{"compound": "the reaction SiH(CH3)3* → SiH(CH3)2* + CH3* on Ru(0001) precovered with 5.9 CH3 per nm²", "system": "1.02 nm² cell", "method": "harmonic transition-state theory on optB88-vdW//rev-vdW-DF2", "remark": "the same calculation in rev-vdW-DF2 missed its lab check on clean surfaces' barriers; an adsorbed state may be short-lived; only an estimate, as no saddle converged; may be too fast, as any rise to the separated fragments isn't counted", "log10 of the forward rate coefficient in s⁻¹ at 200 °C": 3.4, "log10 of the forward rate coefficient in s⁻¹ at 300 °C": 4.7, "log10 of the forward rate coefficient in s⁻¹ at 400 °C": 5.6}
{"compound": "surface reaction IrH(PF3)4(ads) → IrH(PF3)3(ads) + PF3(ads) on CO-covered Ir(111) (5.6 CO per nm²)", "system": "cell cross-section 1.61 nm^2", "method": "harmonic transition-state theory on r2SCAN+rVV10//rev-vdW-DF2", "remark": "the same calculation in rev-vdW-DF2 missed its lab check on clean surfaces' barriers; an adsorbed state may be short-lived; no saddle was found on the path", "log10 of the forward rate coefficient in s⁻¹ at 200 °C": 8.9, "log10 of the forward rate coefficient in s⁻¹ at 300 °C": 9.7, "log10 of the forward rate coefficient in s⁻¹ at 400 °C": 10.2}
{"compound": "*CH2CHC → *CHCHC + *H over Rh(100)", "method": "harmonic transition-state theory on RPBE//rev-vdW-DF2", "log10 of the forward rate coefficient in s⁻¹ at 200 °C": 5.1, "log10 of the forward rate coefficient in s⁻¹ at 300 °C": 6.4, "log10 of the forward rate coefficient in s⁻¹ at 400 °C": 7.4, "log10 of the reverse reaction rate per site in s⁻¹ at unit coverages and 300 °C": 7.7}
{"compound": "the reaction HCOOH* → HCO* + OH* on Mo(321) precovered with 1.2 C6H6 per nm²", "system": "1.67 nm² cell", "method": "harmonic transition-state theory on rev-vdW-DF2", "remark": "this method missed its lab check on clean surfaces' barriers", "log10 of the forward rate coefficient in s⁻¹ at 200 °C": 10.7, "log10 of the forward rate coefficient in s⁻¹ at 300 °C": 11.1, "log10 of the forward rate coefficient in s⁻¹ at 400 °C": 11.4, "log10 of the reverse reaction rate per site in s⁻¹ at unit coverages and 300 °C": -4.4}